DFT results

Cl13Mo6Na [P-1, No. 2], (001) slab, top layer Cl, then Na, from the bulk band edges by HSE06 -> EA 3.07 eV
Ni5O15Sr6 [R32, No. 155], (11-20) slab, top layer 2 Sr, then SrO2, from the bulk band edges by r2SCAN+U -> EA 2.25 eV
rock-salt BaSe [Fm-3m], (110) surface, ending in half a plane of BaSe over BaSe, from the bulk band edges by HSE06 -> EA 2.11 eV; vs measured: BaSe (cubic, Fm-3m): electron affinity 0.95 eV (298 K)
thorium titanate [C2/c, No. 15], (110) slab, top layer O, then O and Ti, from the bulk band edges by r²SCAN -> EA 4.21 eV
CaMoO3 [P21/c, No. 14], (001) slab, top layer 2 O, then Ca, from the bulk band edges by r2SCAN+U -> EA 3.53 eV
HTT lanthanum copper oxide, (001) slab, top layer O, then La, from the bulk band edges by r²SCAN -> EA 3.29 eV
AgCd2GaSe4 [I-42m], (001) surface, ending in half a plane of Cd over 2 Se, from the bulk band edges by r2SCAN+rVV10 -> EA 4.60 eV
Ga2MnO8Te [Cmmm, No. 65], (010) slab, top layer 2 O, then MnGa2TeO4, from the bulk band edges by r2SCAN+U -> EA 6.19 eV
ZrS3 [P21/m], (101) surface, ending in S over S and ZrS, from the bulk band edges by r2SCAN+rVV10 -> EA 4.64 eV
Ba3O9WY2 [P-3m1, No. 164], (01-11) slab, top layer Y2WO6, then O, from the bulk band edges by HSE06 -> EA 1.65 eV
BeF4KLi [P63, No. 173], (10-10) slab, top layer LiBeF2, then F, from the bulk band edges by HSE06 -> EA 0.98 eV
black dioptase (CuSiO3) [R-3], (11-20) surface, ending in 2 O over Si, from the bulk band edges by HSE06 -> EA 5.21 eV
CrS3Th [Pnma, No. 62], (010) slab, top layer a half-occupied layer of Cr, then S, from the bulk band edges by r²SCAN -> EA 4.64 eV
SrGa2Sb2O7 [R32], (0001) surface, ending in half a plane of Sr over 3 O, from the bulk band edges by HSE06 -> EA 0.92 eV
AgGaS4Zn2 [I-42m, No. 121], (001) slab, top layer a half-occupied layer of Zn, then 2 S, from the bulk band edges by r²SCAN -> EA 3.73 eV
BiGaMnO5 [Pbam, No. 55], (100) slab, top layer BiO2, then GaO2, from the bulk band edges by r2SCAN+U -> EA 4.40 eV
K2Fe(SO4)F3 [Pbcn], (100) surface, ending in K over F, from the bulk band edges by r2SCAN+U -> EA 3.22 eV
monoclinic lithium metatitanate, (101) slab, top layer Li2TiO3, then Li2TiO3, from the bulk band edges by HSE06 -> EA 2.31 eV
mawsonite Cu6Fe2S8Sn, (111) slab, top layer Cu2FeSnS4, then Cu4FeS4, from the bulk band edges by r²SCAN -> EA 5.22 eV
alpha-zinc metaphosphate [C2/c, No. 15], (100) slab, top layer a half-occupied layer of Zn, then O, from the bulk band edges by r²SCAN -> EA 1.41 eV
Ba4Ga4Se12Sn [P-421c, No. 114], (100) slab, top layer Se, then Ga and BaSe, from the bulk band edges by r2SCAN+rVV10 -> EA 3.47 eV
Fe2O3 [Pna21], (010) surface, ending in O over half a plane of O and Fe, from the bulk band edges by r2SCAN+U -> EA 4.90 eV; vs measured: Fe2O3 (α, R-3c): electron affinity 4.5 eV
ramanite-(Rb) (RbB5O6(OH)4·2H2O), (100) slab, top layer H, then O, O (out of O2H), OH (out of O2H), B, B and O, from the bulk band edges by r2SCAN+rVV10 -> EA 1.50 eV
double perovskite CaO6Sr2Te, (001) slab, top layer 2 O, then CaTe, from the bulk band edges by r²SCAN -> EA 1.61 eV
yttrium oxysulphate [C2/c, No. 15], (310) slab, top layer O, then 4 O, from the bulk band edges by r²SCAN -> EA 1.48 eV
CH3NH3AsO2·H2O [P21, No. 4], (101) slab, top layer H (out of HN), then O, a half-occupied layer of H, 2 H, O, 2 H, HN and C, from the bulk band edges by HSE06 -> EA 0.04 eV
Mn2Na3O6Sb [C2/m, No. 12], (131) slab, top layer O, then Na3Mn2SbO4, from the bulk band edges by r2SCAN+U -> EA 2.19 eV
O6SiSrTe [P312, No. 149], (11-22) slab, top layer O, then O, from the bulk band edges by r²SCAN -> EA 3.32 eV
Nd2Te3 [Pnma], (101) surface, ending in Te over Te and Te, from the bulk band edges by r2SCAN+rVV10 (remark: 4f levels left out) -> EA 5.24 eV
CdSe4Zn3 [P-43m, No. 215], (100) slab, top layer a half-occupied layer of Zn, then 2 Se, from the bulk band edges by HSE06 -> EA 3.89 eV
Tl2Au2P2Se6 [C2/m], (110) surface, ending in Se over Tl, from the bulk band edges by HSE06 -> EA 3.98 eV
C16H36Ag2N4O5 [C2, No. 5], (10-1) slab, top layer H (out of 3 H), then H (out of CH3O), C, CH2O (out of CH3O), 2 H, 2 H (out of 3 H) and O, from the bulk band edges by HSE06 -> EA 0.44 eV